* Li3Ga2 (space group R-3m), (0001) surface, ending in half a plane of Li over Li and Ga: DFT-r2SCAN outer atoms move out from slab middle (Li) -0.33 Å
* KTaP$_2$O$_6$(P$_2$O$_7$) (space group P2$_1$2$_1$2$_1$), H at an interstitial site, Δμ at the growth limit of lowest defect ΔH$_f$: r²SCAN with HSE06 band edges formation energy with Fermi level at valence band top (charge +1) -2.81 eV, formation energy with Fermi level at valence band top (charge 0) 1.14 eV, formation energy with Fermi level at valence band top (charge -1) 6.33 eV
* β-Si$_3$N$_4$ (space group P6$_3$/m), Si antisite on the N site neighboring Si-site Ti: DFT-HSE06 binding energy (positive if they attract) (Si_N(+2) + Ti_Si(0) + h⁺ → Si_N–Ti_Si(+3)) 3.40 eV, binding energy (positive if they attract) (Si_N(+2) + Ti_Si(0) → Si_N–Ti_Si(+2)) 1.89 eV, binding energy (positive if they attract) (Si_N(+1) + Ti_Si(0) → Si_N–Ti_Si(+1)) 0.38 eV, binding energy (positive if they attract) (Si_N(+1) + Ti_Si(-1) → Si_N–Ti_Si(0)) 1.37 eV, binding energy (positive if they attract) (Si_N(-1) + Ti_Si(-1) → Si_N–Ti_Si(-2)) -0.21 eV
* stannite Cu$_2$HgSiTe$_4$, Si-site Al: r²SCAN+rVV10 with HSE06 band edges transition level above valence band (0/-1) 0.02 eV, transition level below conduction band (0/-1) 0.82 eV
* zirconium aluminum carbide Zr$_5$Al$_3$C (space group P6$_3$/mcm), (0001) surface, C (out of Zr$_2$C) termination above Zr$_3$Al$_3$ and, on the other side, 2 Zr (out of Zr$_2$C) termination above Zr$_3$Al$_3$: DFT-r2SCAN mean surface energy 1.89 J/m², mean tensile surface stress averaged over directions 0.3 N/m
* wurtzite GaN, Ga-site Cd, Δμ at the growth limit of lowest defect ΔH$_f$: r²SCAN with HSE06 band edges formation energy with Fermi level at valence band top (charge 0) 3.96 eV, formation energy with Fermi level at valence band top (charge -1) 4.75 eV
* PtAsP(110) surface (space group P2$_1$3), As termination above Pt$_2$AsP: DFT-r2SCAN surface energy 1.7 J/m2
* scandium gallium telluride Sc$_3$GaTe$_6$ (space group Cmc2$_1$), Ga-site Si, Δμ at the growth limit of lowest defect ΔH$_f$: r²SCAN+rVV10 with HSE06 band edges formation energy with Fermi level at valence band top (charge +1) 0.08 eV, formation energy with Fermi level at valence band top (charge -1) 1.63 eV
* Cr$_2$Te$_4$O$_{11}$(100) surface (space group P2$_1$/c), O termination above Te, O and O, from the bulk band edges: DFT-HSE06 electron affinity 3.7 eV
* Te$_2$SeO$_7$ (space group Pmn2$_1$), Te-site Mn: r²SCAN+rVV10 with HSE06 band edges (remark: further charges may be stable) unpaired electrons (charge 0) 3, unpaired electrons (charge -1) 4, unpaired electrons (charge -2) 3, unpaired electrons (charge -3) 2
* calcium indium oxide CaIn$_2$O$_4$ (space group Fd$\bar{3}$m), In antisite on the Ca site: DFT-HSE06 (remark: further charges may be stable) transition level above valence band (+1/0) 3.51 eV, transition level below conduction band (+1/0) 0.05 eV
* strontium yttrium oxide SrY$_2$O$_4$ (space group Pnma), Sr antisite on the Y site, Wyck. 4c, x/a = 0.08, y/b = 0.25, z/c = 0.39: r²SCAN with HSE06 band edges (remark: further charges may be stable) unpaired electrons (charge 0) 1, unpaired electrons (charge -1) 0.00
* YCo(CN)$_6$(11$\bar{2}$0) surface (space group P6$_3$/mmc), 2 C termination above 2 N and YCoC$_2$N$_2$, from the bulk band edges: DFT-HSE06 ionization energy 7.6 eV
* calcium bismuth oxide CaBi$_2$O$_6$ (space group P$\bar{3}$1m), (11$\bar{2}$1) surface, a half layer of Bi termination above O, from the bulk band edges: DFT-HSE06 ionization energy 7.7 eV
* yttrium gallium sulfide YGaS$_3$ (space group Ama2), Y-site Zr: r²SCAN+rVV10 with HSE06 band edges (remark: further charges may be stable) zero phonon line (hole capture at charge 0) 2.02 eV, relaxation energy (hole capture at charge 0) 0.33 eV, mean phonon energy (hole capture at charge 0) 36 meV, lower bound on the Huang Rhys factor (hole capture at charge 0) 9.3, classical barrier to nonradiative capture (hole capture at charge 0) 2.13 eV, emission peak if radiative (hole capture at charge 0) 1.69 eV
* nickel vanadium oxide NiV$_2$O$_6$ (space group P$\bar{1}$), neutral O vacancy, 2i, frac. coords. 0.34 0.17 0.39, μ_O at the O-rich limit: r²SCAN+U defect formation energy 2.7 eV